DFT results

Within v2-sregTM, BaMnO6SrZr (No. 216) (ferromagnetic alignment) is found to have a magnetization M of 0.30 μB per atom.
RbAlSe2O8 (P-3m1) (at 12 GPa) was studied in DFT (PBEsol) (remark: doubtful), where its harmonic mean of the directional hole effective masses equals 2.334 m_0.
Within PET-OMat-S (machine-learned potential), Ag2Al2Co (No. 44) is found to have a formation energy per atom of -0.08 eV atom⁻¹.
Within DFT (PBEsol), B19 PtTi (uniaxial strain ε = +1.5% along [010]) is found to have a N(E) within ~0.2 eV of EF of 1.077 states/eV per atom, an average electron speed at the Fermi level of 3.066 10⁵ m/s, a total energy per atom referenced to zero strain of 3.395 meV atom⁻¹ and a uniaxial stress (tension positive) of 4.759 GPa.
Within HSE06+D3, C4H10N4O2 (No. 14) (+5.4% shear, axes [010] and [001]) is found to have a theoretical smallest direct gap of 5.894 eV, a total energy per atom referenced to zero strain of 0.637 meV atom⁻¹ and a τ_shear of 0.473 GPa.
Within vdW-DF2, ClIPb (No. 12) is found to have a theoretical band gap of 2.30 eV.
AlBiO6Sr2 (No. 87) was studied in RPA@r²SCAN, where its formation energy per atom equals -2.53 eV atom⁻¹.
Within LDA (VWN), Pt2Si3 (No. 194) is found to have a theoretical band gap of 0.00 eV.
Within PET-OMat-S (machine-learned potential), FeCo2PdN (P4/mmm) is found to have a cell volume per atom of 11.1 A^3/atom.
Within vdW-DF3-opt1, CuGeLa (No. 187) ((0001) plane strained biaxially by +0.75%) is found to have a lowest q = 0 optical phonon frequency ν_opt (minus sign if imaginary) of 97.08 cm⁻¹.
Within DFT (r2SCAN), LaO4Ta (No. 36) (uniaxial strain ε = +3% along [100]) is found to have an effective mass of electrons of 1.08 m_0.
PtS3SeV (No. 156) (ferromagnetic configuration) was studied in M06-SX, where its magnetization M equals 0.17 μB per atom.
Within DFT (PBEsol), scheelite-type KO4Tc ((001) plane strained biaxially by +1.6%) is found to have an out-of-plane strain normal to (001) of -1.421 %.
Within optPBE-vdW, CoPdSn6 (No. 148) (lattice fixed to that of CoCuSn6) is found to have a N(E) within ~0.2 eV of EF of 0.673 states/eV per atom.
Within optPBE-vdW, Mo5Pd (Cmmm) (on the lattice of Nb5Pd) is found to have a N(E) within ~0.2 eV of EF of 1.096 states/eV per atom.
AgAu3Cr2Pd2 (No. 69) was studied in DFT (PBEsol), where its N(E) within ~0.2 eV of EF equals 0.570 states/eV per atom, its spin polarization near EF equals 80.27 %, its Voigt–Reuss–Hill shear modulus equals 54.82 GPa, its modulus of elasticity (Hill average) equals 147.9 GPa, its maximum site-projected spin moment equals 3.608 Bohr magnetons and its ν (Hill average) equals 0.349.